First-principles data

short-circuited capacitor of tetragonal P4mm BaTiO3 (001) between a SrO-terminated SrRuO3(001) bottom electrode and a Pd(001) top electrode, 17 cation planes terminated by TiO2, cubic perovskite SrRuO3 and fcc Pd electrodes strained to the film, abrupt, single domain, P pointing away from the top electrode after spontaneous back-switching from the opposite direction / r2SCAN+rVV10 (remark: not checked against measurements) / out-of-plane strain at the film centre with respect to bulk constrained to the same in-plane lattice -0.4 % / average out-of-plane polar off-centering of cations relative to anions in the bulk 0.14 Å
Ta(110)/w-ZnO(0001)/Ta(110) capacitor in short circuit, 8 cation planes, bcc Ta electrodes pseudomorphically strained to the film, single domain / r2SCAN+rVV10 (remark: not checked against measurements; an electrode reconstructed; an interface reacted) / out-of-plane strain at the film centre with respect to bulk constrained to the same in-plane lattice 0.4 %